RbOH (P21/m): theory against experiment

### Density
| source | value | notes |
|---|---|---|
| PBE | 3.088 g/cm³ | calculated |
| r2SCAN+rVV10 | 3.5 g/cm³ | calculated |
| PBEsol | 3.452 g/cm³ | calculated |
| PBE+D3(BJ) | 3.35 g/cm³ | calculated |
| r²SCAN | 3.38 g/cm³ | calculated |
| lab | 3.203 g/cm³ | 284 K |
| lab | 3.2 g/cm³ | 298 K |

### Formation energy
| source | value | notes |
|---|---|---|
| r²SCAN | -1.392 eV/atom | calculated |
| r2SCAN+rVV10 | -1.434 eV/atom | calculated |
| lab | -418.2 kJ/mol, or -1.445 eV/atom | formation enthalpy, 298.15 K |
| lab | -418.8 kJ/mol, or -1.447 eV/atom | formation enthalpy, single crystal, 298 K |